First-principles data

formula; symmetry; system; measured; method; remark; result
monoclinic Ba3Sr3AsP2Br3; Cm; -; -; PBEsol; -; volume per atom 33.6 Å³ per atom
Heusler Co2MnGa; Fm-3m; +1.5% uniaxial strain along [111]; -; HSE06; doubtful; volume per atom 13.7 Å³ per atom
chalcopyrite MgSiN2; -; -; MgSiN2 (Pna21): thermal conductivity 21.9 W/(m K) (ceramic), thermal conductivity 23 W/(m K) (ceramic, 300 K); PET-OMat-S (machine-learned potential); -; "directionally averaged lattice thermal conductivity κL at 300 K 51.52 W/m·K; basal-plane (⊥ c) lattice thermal conductivity at T = 300 K 54.27 W/m·K; κph ∥ c at 300 K 46.01 W/m·K; orientation-averaged phonon thermal conductivity at 300 K for isotopically pure material 54.46 W/m·K"
BiPTe2I2; Pm; -; -; r2SCAN+D3(BJ); -; hole eff. mass (directional harmonic avg.) 1.269 mₑ
trigonal BaNiZnCl6; P312; -; -; r2SCAN; doubtful; hole eff. mass (directional harmonic avg.) 3.254 mₑ
tetragonal Ti2TaRh; P4/mmm; -; -; HSE06; -; "near-Fermi-level density of states (DOS, window half-width ≈ 0.2 eV) 0.553 states/eV per atom; average Fermi velocity 5.028 10⁵ m/s; polycrystalline shear modulus in the Voigt-Reuss-Hill approximation 86.90 GPa; VRH-averaged elastic modulus E 225.8 GPa; elastic tensor component C11 308.8 GPa; elastic tensor component C12 135.7 GPa"
rhombohedral BiAlF6; R-3; -; -; DD-r2SCANH+SOC; -; theoretical min. direct gap 8.971 eV
4H-ZnS; -; +1.2% uniaxial strain along [11-20]; unstrained ZnS (4H, P63mc): band gap 3.85 eV; LDA; -; theoretical min. direct gap 2.352 eV